Simulation summary

At the r2SCAN+rVV10 with HSE06 band edges level, I4/mmm Ca4P2O(001) on P63/mmc MoS2(0001) shows a VBO (film relative to the substrate) of 0.49 eV and a CBO (film relative to the substrate) of 1.08 eV.

At the r2SCAN+rVV10 level, fcc Cu(110) on cubic CdS(110) shows a shortest interfacial contact distance of 2.23 Å and an interfacial dipole shift of -0.34 eV.

At the a dielectric-dependent hybrid with spin–orbit coupling level, the BaTiO₃/KNbO₃ heterojunction on a (001) KNbO₃ substrate shows a VBO (first layer relative to the second layer) of 0.143 eV, a calculated energy gap of the first layer of 3.184 eV and a calculated energy gap of the second layer of 2.889 eV.

At the r2SCAN+rVV10 with HSE06 band edges level, MoSe₂ monolayer in contact with NbN(100) (remark: this method failed a lab check: a barrier's change between two contacts, against spectra) shows a ΦBn of 0.34 eV and a ΦBp of 1.465 eV.